| crystal | space group | functional | result |
|---|---|---|---|
| Ge2 H6 K1 Tl1 | Pm, No. 6 | hybrid DFT (HSE06) | E_f 0.03 eV/atom |
| Ga3 Mg1 Ni4 | R3̄m, No. 166 | WC | density of states N(E) averaged over approximately E_F ± 0.2 eV 0.442 states/eV per atom |